HISS predicts that ordered CsK0.5Rb0.5Se0.75S0.25 (space group Fmm2) has an electron effective mass of 0.35 m_0.
r2SCAN predicts that Al4Ru2Ti3Sc3 (space group I4/mmm) (remark: without LO-TO splitting) has a top zone-centre optical mode of 362 cm⁻¹.
r2SCAN predicts that Pt3Te2 (space group R32) has an E_form of -0.26 eV atom⁻¹.
r2SCAN predicts that In2CdTe4 (space group I4/m) has an E_form of -0.41 eV atom⁻¹.
rev-vdW-DF2 gives 2H-WS2 (-4.5% uniaxial strain along [1-100], other dimensions held) a strain energy per atom of 31.05 meV atom⁻¹ and a uniaxial stress (tension positive) of -12.68 GPa.
r2SCAN gives NiFe3Zr8 (space group P422) an E_form of -0.04 eV atom⁻¹.
r²SCAN+D3(BJ) gives Ag2HgSnS2Se2 (space group Fmm2) an E_form of -0.31 eV atom⁻¹.
PBEsol predicts that ZnCd2Be2Te5 (space group R3m) (remark: without LO-TO splitting) has a top zone-centre optical mode of 475 cm⁻¹.
PBEsol gives Li2SiS3 (space group Cmc21) (at 8 GPa) an εs of 6.8.
r2SCAN predicts that LiIrTe2 (space group P-3m1) has a density of 8.590 g cm⁻³, an average nearest-neighbor distance of 2.756 angstrom, an a of 4.107 angstrom and an average Li-site bond length (8 nearest neighbors) of 2.947 angstrom.
SevenNet-0+D3(BJ) (machine-learned potential) predicts that chalcopyrite-type SnZnSb2 (+1.5% biaxial strain in the (110) plane) has a lowest q = 0 optical phonon frequency ν_opt (minus sign if imaginary) of 41.40 cm⁻¹.
N12 predicts that In4NP2As (space group Cm) has an E_form of 0.01 eV atom⁻¹.
MACE-MPA-0 (machine-learned potential) gives RhFe5 (space group C2/m) (remark: without LO-TO splitting) a top zone-centre optical mode of 256 cm⁻¹.
PBEsol gives CdSrO2 (space group Pnma) (on the lattice of SrZnO2) (remark: doubtful) an εs of 12.8.
r²SCAN+D3(BJ) predicts that WBi6O12 (space group R-3) (+4.5% shear strain between [1-100] and [11-20]) has an average high-frequency dielectric constant of 6.027 and a static refractive index n(0) averaged over directions of 2.455.
MACE-MPA-0 (machine-learned potential) predicts that CuAuZr4 (space group I422) has a lowest q = 0 optical phonon frequency ν_opt (minus sign if imaginary) of 78.85 cm⁻¹.